Calculated properties

the reaction RhCp(CO)2* → Rh(CO)2* + (Cp)* on Si-terminated MnP-type RhSi(011) (axes b < a < c) by harmonic transition-state theory on optB88-vdW//rev-vdW-DF2 (remark: the same calculation in rev-vdW-DF2 missed its lab check on barriers; the saddle is mainly another motion than the bond's breaking) → base-10 logarithm of the forward reaction rate constant in s⁻¹ at 200 °C 8.7, base-10 logarithm of the forward reaction rate constant in s⁻¹ at 300 °C 9.3, base-10 logarithm of the forward reaction rate constant in s⁻¹ at 400 °C 9.7, common logarithm of the rate constant of the back reaction in s⁻¹ per site, at 300 °C and unit coverages -0.2, log10 of the reactive uptake coefficient per gas-surface collision at T = 300 °C 0.0
stack of 7 WSe2 monolayers arranged as AbA BcB CaC AbA BcB CaC AbA, sites lettered from the bottom, anions in capitals by r2SCAN+rVV10 → interlayer spacing between layers 1 and 2 from the bottom (nearest atomic planes) 3.274 Å, interlayer spacing between layers 2 and 3 from the bottom (nearest atomic planes) 3.265 Å, interlayer spacing between layers 3 and 4 from the bottom (nearest atomic planes) 3.262 Å, interlayer spacing between layers 4 and 5 from the bottom (nearest atomic planes) 3.262 Å, interlayer spacing between layers 5 and 6 from the bottom (nearest atomic planes) 3.265 Å, interlayer spacing between layers 6 and 7 from the bottom (nearest atomic planes) 3.275 Å
unsupported (100) thin film of brookite-phase TiO2 with 2 cation layers, indexed on a 9.2 × 5.4 × 5.1 Å cell, bare by one-shot HSE06 on r2SCAN+rVV10 orbitals and geometries (remark: not checked against measurements; the film left that phase as it relaxed, and what it became depends on the search; one-shot gaps come out too wide in this compound; the k-mesh can miss a band edge) → average electron affinity (EA) of the top and bottom surfaces 3.82 eV, calculated electronic band gap (counting any surface states) 5.55 eV
baddeleyite-type HfO2, H(i)-V(Hf) pair, charge -3, C1 symmetry, local vibrational mode: the 2nd highest of 2, a bend or wag of H across its bond to O by HSE06 at r2SCAN's lattice → harmonic frequency ω 1027 cm-1
solid Ta(acac)(OMe)4, molecular crystal, space group Pbca, 8 formula units per primitive cell by r2SCAN+rVV10//rev-vdW-DF2 (remark: the same calculation in rev-vdW-DF2 missed its lab check on differences between like compounds) → energy of sublimation in the static-lattice approximation 138.4 kJ mol⁻¹, estimated sublimation enthalpy ΔH_sub at 298 K (static ΔE_sub − 2RT) 133.4 kJ mol⁻¹
Al3Sc (Pm-3m), Mn on Al's site at the antiphase boundary on (111), with a shift of 1/2[1-10] by r²SCAN (remark: not checked against measurements) → segregation energy at the site closest to the fault plane (negative = bound) 0.050 eV, minimum segregation energy among sites near the fault, negative if attractive -0.414 eV, change in fault energy per 1% of sites, estimated for a dilute random solid solution -0.7 mJ/m²
Si(100)-(2×1):F with one F on each dimer atom, etch step (*Si)GeF3 + F2(g) → *SiF + GeF4(g) (F2 breaking the last Ge-Si back bond; once the site has reacted with 2 F2; Ge in place of the reacting Si atom), 1.18 nm² cell by rev-vdW-DF2//r2SCAN+rVV10 (remark: not checked against measurements) → adsorption energy before reaction (negative if bound) -0.07 eV, ΔE_r from isolated reactants to desorbed products -5.92 eV
gaseous RuCl2(CO), name: carbonyldichlororuthenium by B2GP-PLYP-D3(BJ)//ωB97X-D3(BJ) (remark: the singlet is spin-contaminated, so the true gap may differ much) → ΔE_elec(singlet − triplet) 0.29 eV
bare Ir(111), C atom (bonded to 3 H and Si; one of 2 alike) of intact adsorbed SiMe2(NMe2)2, coverage 0.98 per nm² by PBEsol ΔSCF on r2SCAN+rVV10 geometries (remark: not checked against measurements; the hole is probably overscreened in this small cell) → C 1s core-electron binding energy shift (ΔCEBE) from C attached to 3 H and one Si in an isolated SiMe2(NMe2)2 molecule after adding the work function of the surface without adsorbate 0.33 eV
zinc blende GaN with Mg on 8.33% of the cation sites and Ti on 8.33% of the cation sites, stress-free, one quasi-random Ga40Mg4Ti4N48 cell by HSE06 on r2SCAN+rVV10 geometries (remark: not checked against measurements) → energy relative to the wurtzite-type (B4) structure 12.4 meV per formula unit
Al-terminated θ-CuAl2(110) with 16.0 O atoms per nm², deposited at random and annealed, mean of 2 samples, cut with its top layer 1.35 Å above the next (Al) layer, termination variant 1, 163 Å² surface cell by r²SCAN → average Al-O bonding distance, added atoms to substrate atoms 1.81 Å
Ni + La system (two neutral atoms in free space), lowest electronic state found, relative to the separate atoms by scalar-relativistic r2SCAN (remark: not checked against measurements; r2SCAN's free La atom has a configuration that isn't the lowest in CCSD(T)) → interaction potential at an internuclear distance of 1.6 Å 2.853 eV, interaction potential at an internuclear distance of 1.8 Å -1.769 eV, interaction potential at an internuclear distance of 2 Å -3.284 eV
gas-phase reaction WOCl4(OH2) → WOCl4 + H2O by PBE0-D3(BJ) (remark: this method missed its lab check) → BDE at 298 K 53.7 kJ mol⁻¹, entropy of reaction at 298 K and 1 bar 126 J/(mol K)
In-Ga-Zn oxide (amorphous, 2:3:1 metal atomic ratio), H atom (no metal; nearest O at 2.27 and 2.44 Å; H at 0.748 Å) at an O vacancy holding two H (charge +1; as H2; the missing O was bonded to 1 In, 2 Ga and 1 Zn; nearest metals Ga at 2.1 Å, Ga at 2.3 Å, In at 2.4 Å, Zn at 2.8 Å and Ga at 3.4 Å) by r²SCAN (remark: a learned potential made the glass; this form is never the stable one in HSE06) → s-orbital spin population in the atom's PAW sphere 0.005 electrons
Pt diffusion along the Σ5 (310)[001] symmetric tilt grain boundary in fcc Cu by RPBE (remark: the same calculation in r2SCAN missed its lab check) → energy of the segregated solute minus that at its most stable site in bulk Cu -0.20 eV
the gas-phase reaction Al(allyl)3 → Al(allyl)2 + allyl by a collision-limit estimate on ωB97M(2)//PBE0-D3(BJ) (remark: not checked against measurements) → common logarithm of an upper bound on the high-pressure-limit rate constant in s⁻¹ at 200 °C -10.9, common logarithm of an upper bound on the high-pressure-limit rate constant in s⁻¹ at 300 °C -5.6, common logarithm of an upper bound on the high-pressure-limit rate constant in s⁻¹ at 400 °C -1.9
gas-phase reaction SbMe2(SMe) → SbMe2 + SMe by a collision-limit estimate on PBE0-D3(BJ) (remark: not checked against measurements) → common logarithm of an upper bound on the high-pressure-limit rate constant in s⁻¹ at 200 °C -9.3, common logarithm of an upper bound on the high-pressure-limit rate constant in s⁻¹ at 300 °C -4.6, common logarithm of an upper bound on the high-pressure-limit rate constant in s⁻¹ at 400 °C -1.2
gas-phase ion-pair formation e⁻ + HfF2(NMe2)2 → HfF2(NMe2)⁺ + NMe2⁻ + e⁻ by r2SCAN-D4//ωB97X-D3(BJ) (remark: not checked against measurements) → thermodynamic energy threshold E_thr at 0 K 10.24 eV
dissociation of adsorbed SiHCl3 into SiHCl2* and Cl* on Si-terminated C54 TiSi2(111) by optB88-vdW//rev-vdW-DF2 (remark: not checked against measurements; an adsorbed state has a lower form, perhaps behind a barrier; a pose with a barely broken bond is lower) → reaction energy with each species adsorbed separately -0.42 eV
reaction Mo((CH3)3CN)2(N(CH3)2)2* → Mo(CH3C(CH2)(CH3)N)((CH3)3CN)(N(CH3)2)2* + H* on Mo(110) precovered with 4.6 NH per nm², 1.75 nm² cell by optB88-vdW//rev-vdW-DF2 (remark: the same calculation in rev-vdW-DF2 missed its lab check on clean surfaces' barriers) → activation barrier relative to the adsorbed reactant 0.83 eV, TS energy vs. gas-phase reactant -2.74 eV, coverage-induced shift of the transition-state energy from its clean-surface value, both relative to the gas phase 1.08 eV
nonpolar o-phase (Pbcn) Hf0.5Zr0.5O2 (010) film with 6 layers of metal ions and vacuum on both sides, indexed on a 4.9 × 5.7 × 5.2 Å cell, Hf and Zr in alternate planes, bare by r2SCAN+rVV10 (remark: the same calculation in HSE06 missed its lab check; the k-mesh can miss a band edge) → ionization energy from the bulk VBM at the surface with the higher vacuum level 8.03 eV, bulk-based ionization potential (IP) of the surface with lower E_vac 7.70 eV
amorphous In-Ga-Zn oxide (In:Ga:Zn = 5:1:3), O atom (bonded to 3 In; 3.15 Å from the defect) at interstitial H (charge +1; as a hydroxyl; nearest metals In at 2.6 Å, Zn at 2.6 Å, In at 2.6 Å, In at 2.6 Å and In at 2.7 Å) by r²SCAN (remark: such values missed their lab check; a learned potential made the glass) → C_Q (e²qQ/h) of ¹⁷O -2.73 MHz, η_Q 0.83
amorphous Al2O3 with 7.2 F per nm², surface F atom (bonded to 2 Al; 0.2 Å above the adsorbate-free surface's top heavy atom) beside reacted BCl3 (split into BCl2 (on O) and Cl (on Al)), coverage 0.90 per nm² by HSE06 ΔSCF on r2SCAN+rVV10 geometries (remark: its lab check passed, but had no case like this; one small patch, and a learned potential made the glass; the surface is metastable, as it has a lower form; other products may be lower) → fluorine 1s ionisation energy referred to the adsorbate-free surface's vacuum level after calibration against a single measured line 692.97 eV
dissociation of adsorbed Zn(C2H5)F into adsorbed Zn(C2H5) and F on Rh(111) by RPBE//rev-vdW-DF2 (remark: this method puts whole depositions too far uphill) → reaction energy with each species adsorbed separately 0.03 eV
As + Ba system (two neutral atoms in free space), lowest electronic state found, spin-unrestricted by scalar-relativistic Hartree-Fock (remark: unlike r2SCAN's) → number of excess majority-spin electrons at a distance of 0.7 Å 3
second intermediate in the aqueous cleavage of the Si-F bond of Si(OH)3-F by water (helped by NH4⁺), 3 further explicit waters, etchant at 1 mol/L, associative path; at this point: adduct by B3LYP-D4/C-PCM → Si(central)–F(leaving) bond length 1.733 Å
ZrO2 (polar orthorhombic Pca2₁) doped with Ni on 6.25% of the cation sublattice and charge-balanced by vacancies on 3.12% of O sites, stress-free, one quasi-random Zr30Ni2O62 cell, uniform polarization reversal with the polar and spacer layers swapping roles by r2SCAN+rVV10 (remark: this method missed its lab check; real films switch at far lower fields) → E_c (intrinsic, max. path slope, forward) 5.9 MV/cm, E_c,int from the path's maximum slope, backward direction 3.8 MV/cm
dissociation of adsorbed CH3C(CH)CHC(CH2)CH3 into adsorbed CH3C(C)CHC(CH2)CH3 and H on Ru(0001) by optB88-vdW//rev-vdW-DF2 (remark: not checked against measurements) → reaction energy with each species adsorbed separately -0.40 eV
one Re atom on free-standing graphene with a six-atom hole (one ring) whose 6 rim atoms each carry one F by rev-vdW-DF2 on r2SCAN+rVV10 geometries (remark: the same calculation in r2SCAN+rVV10 missed its lab check; a lower state that displaces an atom of the sheet isn't counted) → energy of the most strongly bound site measured from the adatom state on the pristine sheet -0.52 eV
a C dangling bond (backed by three Si, a C adatom over a second-layer C) with added F near the interface of SiO2 on the polar faces of 4H-SiC, 0.4 Å into the amorphous SiO2 from interface 1, the Si face, (0001), of 4H-SiC against SiO2 by r²SCAN (remark: one site in one model; the site was built around H, so may be tight; a lower structure may be missing; not checked against measurements) → energy released on binding a free F atom, with the defect in charge state 0 both before and after 4.77 eV, energy required to remove the bound F as a free atom when the Fermi level lies at the 4H-SiC valence band maximum (VBM) 2.77 eV, energy released on binding a free F atom with the Fermi level in the middle of the 4H-SiC band gap 4.07 eV, energy released on binding a free F atom with the Fermi level at the bottom of the 4H-SiC conduction band 4.77 eV
F⁻ + PtO⁺ ion-pair channel of gas-phase PtOF under electron impact by ωB97M-V//ωB97X-D3(BJ) (remark: not checked against measurements; a ground state's spin is unsure) → thermodynamic energy threshold E_thr at 0 K 10.33 eV
Al by RPBE + Boltzmann transport with electron-phonon scattering (remark: the same calculation in r2SCAN missed its lab check on Hall coefficients for a constant mean free path) → 295 K ordinary Hall coeff. (low field, − for electrons, + for holes) -0.323 ×10⁻¹⁰ m³/C, phonon-limited Hall mobility μ_H at 295 K 13 cm2/V·s